First-principles data

Sm8IrPd7Sb16 (space group I-4m2); DFT-r2SCAN; heat of formation -0.90 eV/atom
Mo$_2$TaTi$_2$ (space group #166), (11-23)-oriented surface; DFT-r2SCAN; E$_{surf}$ 2.72 J/m2